Within DFT-PBEsol, Pt$_{4}$Ag (P$\bar{1}$) is found to have a cell volume per atom of 15 Å³/atom.
NbAsP (C2/m) was studied in DFT-r2SCAN, where its DOS near E$_{F}$ (about ±0.4 eV) equals 0.133 states/eV per atom.
Within DFT-PBEsol, Co on the Ni site (Co$_{Ni}$) in PdNi (P$\bar{6}$m2) (1/18 substitution) is found to have a substitutional energy of 0.0 eV.
Within DFT-PBEsol, a (001)-oriented surface of SrPtIn$_{2}$ (Cmcm) (thickness t = 15.7 Å) is found to have a work function Φ of 4.0 eV.
A (001)-oriented surface of molybdenum tetraphosphide (C2/c) (thickness t = 5.4 Å) was studied in DFT-PBE, where its DOS near E$_{F}$ (about ±0.2 eV) equals 0.358 states/eV per atom.
Within PBE+D3(BJ), Bi4SeS4Te (Cm) is found to have a mean Se–neighbor distance (3 nearest neighbors) of 2.852 Å and a mean S–neighbor distance (3 nearest neighbors) of 2.816 Å.
A (010)-oriented surface of HfMoSi (Pnma) (thickness t = 5.2 Å) was studied in DFT-PBEsol, where its average nearest-neighbour interatomic distance equals 2.566 Å, its distance between the top and bottom atomic planes of the slab equals 3.774 Å and its minimum atomic pair distance r$_{min}$ equals 2.479 Å.
A (11$\bar{2}$0)-oriented surface of TiTaCN (R3m) (thickness t = 4.6 Å) was studied in DFT-PBEsol, where its work function Φ equals 3.9 eV.